Simulation summary

Crystal, Symmetry, Theory, Result
Cr1 Ga1 Mg1 O4, P4122, r2SCAN+U, Bader partial charge averaged over Mg sites 1.75 e; Bader partial charge averaged over Ga sites 1.94 e; Bader partial charge averaged over Cr sites 1.86 e; Bader partial charge averaged over O sites -1.39 e
Cs1 Fe1 Hf1 S3, P-1, DFT-r2SCAN, Bader partial charge averaged over Cs sites 0.82 e; Bader partial charge averaged over Fe sites 0.69 e; Bader partial charge averaged over Hf sites 2.14 e; Bader partial charge averaged over S sites -1.21 e
Ba1 O4 Sr2 Zn1, Cmcm, DFT-r2SCAN, Bader partial charge averaged over Ba sites 1.53 e; Bader partial charge averaged over Sr sites 1.54 e; Bader partial charge averaged over Zn sites 1.14 e; Bader partial charge averaged over O sites -1.44 e
Rh5 Y6 Zn1, Immm, DFT-r2SCAN, Bader partial charge averaged over Y sites 1.59 e; Bader partial charge averaged over Rh sites -1.72 e; Bader partial charge averaged over Zn sites -0.95 e
Ba2VSe5, Cm, r2SCAN+rVV10, Bader partial charge averaged over Ba sites 1.47 e; Bader partial charge averaged over V sites 1.42 e; Bader partial charge averaged over Se sites -0.87 e
Fr4NpO5, I4, r2SCAN+U, Bader partial charge averaged over Fr sites 0.84 e; Bader partial charge averaged over Np sites 2.69 e; Bader partial charge averaged over O sites -1.21 e
TaAs, I41md, DFT-r2SCAN, Bader partial charge averaged over Ta sites 1.21 e; Bader partial charge averaged over As sites -1.21 e
Ag4 Ba2 Bi3 Ge1, P-4m2, r2SCAN+rVV10, Bader partial charge averaged over Ba sites 1.30 e; Bader partial charge averaged over Ag sites -0.28 e; Bader partial charge averaged over Ge sites -0.30 e; Bader partial charge averaged over Bi sites -0.39 e
SiCH2Cl3, P21/c, r2SCAN+rVV10, Bader partial charge averaged over Si sites 2.96 e; Bader partial charge averaged over C sites -0.77 e; Bader partial charge averaged over H sites 0.06 e; Bader partial charge averaged over Cl sites -0.77 e
ZnTeO3, P21/c, DFT-r2SCAN, Bader partial charge averaged over Zn sites 1.37 e; Bader partial charge averaged over Te sites 2.37 e; Bader partial charge averaged over O sites -1.25 e
Ag3 Pt5, Amm2, DFT-r2SCAN, Bader partial charge averaged over Pt sites -0.14 e; Bader partial charge averaged over Ag sites 0.24 e
Au4 Mg2 Y1 Zn1, R-3m, DFT-r2SCAN, Bader partial charge averaged over Y sites 1.84 e; Bader partial charge averaged over Mg sites 1.60 e; Bader partial charge averaged over Au sites -1.38 e; Bader partial charge averaged over Zn sites 0.48 e
As1 Ba1 F1 Ir1, P4/nmm, DFT-r2SCAN, Bader partial charge averaged over Ba sites 1.52 e; Bader partial charge averaged over Ir sites -0.45 e; Bader partial charge averaged over As sites -0.22 e; Bader partial charge averaged over F sites -0.85 e
Mn1 Na4 Np3 Se8, R-3m, r2SCAN+rVV10, Bader partial charge averaged over Na sites 0.86 e; Bader partial charge averaged over Mn sites 1.20 e; Bader partial charge averaged over Np sites 1.83 e; Bader partial charge averaged over Se sites -1.27 e
Ba1 Cl6 Mg1 Sr1, P-31c, r2SCAN+rVV10, Bader partial charge averaged over Ba sites 1.65 e; Bader partial charge averaged over Sr sites 1.63 e; Bader partial charge averaged over Mg sites 1.75 e; Bader partial charge averaged over Cl sites -0.84 e
Cl1 Pb1 Se1, C2/m, r2SCAN+rVV10, Bader partial charge averaged over Pb sites 1.15 e; Bader partial charge averaged over Se sites -0.44 e; Bader partial charge averaged over Cl sites -0.71 e